Simulation summary

| formula | symmetry | method | result |
|---|---|---|---|
| NaLuP2S6 | P-1 | r2SCAN meta-GGA | mass per unit volume 3.37 g/cm³; decomposition energy (negative if stable) -26 meV/atom; cohesion energy 4.04 eV/atom |
| NiSbO4 | I4_1md, tetragonal | r2SCAN meta-GGA | maximum magnetic moment on an individual atom 1.01 μ_B; μ_0M 0.19 T; Fermi-level spin polarization magnitude 100 %; energy of the lowest non-ferromagnetic order relative to the ferromagnetic state 48 meV per magnetic atom |
| KBiTi2O6 | Amm2, orthorhombic | r²SCAN+rVV10 | mean atomic volume 12.2 Å3/atom |
| RbAgBr3Cl | C2, monoclinic | HSE06 hybrid DFT | theoretical minimum vertical gap between the valence and conduction bands 1.51 eV |